Computed values

| Formula | Symmetry | Case | Method | Remark | Result |
|---|---|---|---|---|---|
| O adatom on the mixed Al/Sc-terminated Al3Sc(111) surface | - | adsorbate density 10.3 O nm⁻² (9/cell), lowest-energy position of the weakest-bound atom, remaining adsorbates on the surface | rev-vdW-DF2 | the layer reconstructs the surface, and other reconstructions may be lower | maximum host-atom displacement induced by all O atoms in the cell 1.95 angstrom; elastic energy stored in the cell's host lattice by all its oxygen atoms 3.25 eV |
| pristine (100) surface of TiN | - | trimethoxy(phenyl)silane adsorbed, lateral cell area: 1.16 nm² | transition-state theory on rev-vdW-DF2//r2SCAN+rVV10 | not checked against measurements; crowded by its periodic images | Arrhenius activation energy for molecular desorption (250 °C) 1.97 eV; 150 °C rate constant for desorption as the intact molecule, as log10(k/s⁻¹) -0.7; 250 °C rate constant for desorption as the intact molecule, as log10(k/s⁻¹) 3.8; 350 °C rate constant for desorption as the intact molecule, as log10(k/s⁻¹) 6.8; 450 °C rate constant for desorption as the intact molecule, as log10(k/s⁻¹) 9.0 |
| polar orthorhombic HfO2 doped with 6.25% Y (cation-site basis) with both compensating (1.56%) and uncompensated (3.12%) vacancies on the O sites | - | 0 GPa, Hf30Y2O61 quasirandom supercell, single configuration | DFT-PBEsol | not checked against measurements; an electronic state is unsure | Hill bulk modulus, BH 205 GPa; modulus of rigidity (Hill average) 101 GPa |
| polar orthorhombic (Pca21) Hf0.5Zr0.5O2 with Sc on 12.5% of the cation sites and compensating vacancies on 3.12% of the O sites | - | (111) film at 0% biaxial strain, one quasi-random Hf14Zr14Sc4O62 cell, single domain, axis 1 the long one and 3 along the polarization as counted from fluorite | r2SCAN+rVV10 | not checked against measurements; functionals disagree widely | piezoelectric constant e33 -0.08 C/m² |
| the gas-phase reaction MoO2Br2 + SiH(NH2)3 → MoH(O)2Br + SiBr(NH2)3 | - | second reactant: a molecular model of a hydride on nitride; surface modeled: silicon nitride | ωB97M-V//ωB97X-D3(BJ) (ωB97X-V for some structures) | another of the model's groups binds in the highest saddle, which may lie too low | quantum tunnelling correction factor at 100 °C from the Eckart model for the highest transition state 1; quantum tunnelling correction factor at 200 °C from the Eckart model for the highest transition state 1; quantum tunnelling correction factor at 300 °C from the Eckart model for the highest transition state 1; quantum tunnelling correction factor at 400 °C from the Eckart model for the highest transition state 1 |
| SiHN(CH3)2/C54-TiSi2(131) (Si/Ti-terminated, axis convention a < b < c) | - | - | RPBE//rev-vdW-DF2 | the same calculation in rev-vdW-DF2 missed its lab check | formation energy relative to CH4(g), NH3(g), SiH4(g) and H2(g) 1.03 eV |
| gaseous SiO(OH) | - | name: hydroxooxosilicon | PBE0-D3(BJ)//ωB97X-D3(BJ) | not checked against measurements | IE_v 10.34 eV; IP_ad 9.27 eV; EA_vert 2.07 eV; adiabatic EA 2.42 eV; VDE of the anion 2.76 eV |
| RuAl | Pm-3m, cubic | B trapped at a vacancy of Ru, B coordination: 7 Ru + 1 Al, one Al atom shifted from Al site to Ru site | DFT (r2SCAN) | - | net Bader charge of boron -0.21 e; QTAIM atomic basin volume of B 8.8 Å³ |
| monoclinic (P21/c) HfO2 with La on 6.25% and Si on 3.12% of cation sites and compensating vacancies on 1.56% of O sites | - | 0 GPa, Hf29La2SiO63 quasirandom supercell, single configuration | DFT (LDA) | not checked against measurements | mean high-frequency relative permittivity 4.88 |
| water-solvated [SeO(OH)2] complex | - | trigonal-pyramidal shape, multiplicity 1 | B3LYP-D4/C-PCM with no outer waters | - | highest ν_harm 3699 1/cm |
| CoSi | P2_13, cubic | W replacing Si | RPBE | not checked against measurements | formation energy above that of the most favorable W site, at the Co-rich extreme where the formation energy of a native defect falls to zero 0.00 eV; formation energy above that of the most favorable W site, at the Si-rich extreme where the formation energy of a native defect falls to zero 1.49 eV; formation energy relative to the most stable W site, at the midpoint of the chemical potential range 0.00 eV |
| wurtzite-structure ZnO with 8.33% of its cation sites occupied by Be | - | (0001) film, +1% biaxial strain, one Zn44Be4O48 SQS | r2SCAN+rVV10 | this method missed its lab check | high-frequency relative permittivity ε∞ perpendicular to c 4.20; optical dielectric constant along the c-axis 4.23 |